DFT results

Task: estimate the PBEsol result for P replacing S in Ag2 Ge1 Mn1 S4 (I-4, No. 82) (1 in every 16 substituted).
Answer: calculated HOMO-LUMO energy gap ΔEHL 0.000 eV

Q: What does r2SCAN give for a neutral P vacancy (site 2 of 4) in In5Ga3P4As4 (R3m) (48-atom cell)?
A: The calculated HOMO-LUMO energy gap ΔEHL is 0.000 eV.

Q: What does DSH give for W replacing vanadium in Ag1 Cs2 S4 V1 (Fddd, No. 70) (1 in every 4 substituted)?
A: The calculated HOMO-LUMO energy gap ΔEHL is 2.546 eV, the net spin magnetic moment per cell is 1 Bohr magnetons and the maximum site-projected spin moment is 1.007 Bohr magnetons.

Task: estimate the HSE06 result for Bi replacing Cd in wurtzite-stannite Cu2CdGeS4 (1 in every 4 substituted).
Answer: calculated HOMO-LUMO energy gap ΔEHL 0.896 eV, net spin magnetic moment per cell 1 Bohr magnetons and maximum site-projected spin moment 0.311 Bohr magnetons

Task: estimate the vdW-DF-cx result for Sn replacing Ga (site 2 of 4) in Al4 As5 Ga4 Sb3 (P3m1, No. 156) (1 in every 12 substituted).
Answer: calculated HOMO-LUMO energy gap ΔEHL 0.000 eV

Task: estimate the r²SCAN+rVV10 result for Ni replacing Pd in L12 Pd3Sn (Pm-3m, No. 221) (1 in every 24 substituted).
Answer: calculated HOMO-LUMO energy gap ΔEHL 0.000 eV

Q: What does GW (G0W0@r²SCAN) give for Fe replacing Cu in Al1 Cu1 Te2 (I-42d, No. 122) (1 in every 8 substituted)?
A: The calculated HOMO-LUMO energy gap ΔEHL is 0.583 eV.

Q: What does r²SCAN+D3(BJ)-ATM give for La5 S8 Y3 (R-3m, No. 166)?
A: The calculated HOMO-LUMO energy gap ΔEHL is 0.000 eV.

Q: What does BEEF-vdW give for the neutral P self-interstitial in Al3 Ga2 In3 P8 (Pm, No. 6) (32 atoms per supercell)?
A: The calculated HOMO-LUMO energy gap ΔEHL is 0.000 eV.

Task: estimate the PBEsol result for a neutral Si-on-Sn antisite (site 1 of 2) in Sn3Si11 (I-4m2) (28-atom cell).
Answer: calculated HOMO-LUMO energy gap ΔEHL 0.188 eV

Task: estimate the r²SCAN+D3(BJ) result for a neutral Sb vacancy (3-fold site) in Sb4Se3 (R-3m) (28-atom cell).
Answer: calculated HOMO-LUMO energy gap ΔEHL 0.000 eV

Task: estimate the DD-RSH-CAM result for Ba substituting for K in KCuS (P63/mmc) (1 in 8).
Answer: calculated HOMO-LUMO energy gap ΔEHL 0.000 eV

Task: estimate the PBEsol result for a neutral O monovacancy (next to 1 Co and 1 Ge) in melilite-type Ba2CoGe2O7 (24 atoms per supercell).
Answer: calculated HOMO-LUMO energy gap ΔEHL 0.090 eV

Q: What does PBEsol give for O replacing Cl (4-fold site) in Cd1 Cl3 K1 (Imma, No. 74) (1 in every 18 substituted)?
A: The calculated HOMO-LUMO energy gap ΔEHL is 0.421 eV.

Q: What does r2SCAN give for Rh replacing Ge in kesterite-type Cu2ZnGeTe4 (1 in every 4 substituted)?
A: The calculated HOMO-LUMO energy gap ΔEHL is 0.000 eV.

Q: What does r²SCAN+rVV10 give for the neutral O interstitial in Pt1 Se8 Sn2 Ti1 (P3m1, No. 156) (36 atoms per supercell)?
A: The calculated HOMO-LUMO energy gap ΔEHL is 0.063 eV.